## Al host with Mo solute at T = 900 K
r²SCAN results
misfit volume ΔV: -2.62 Å3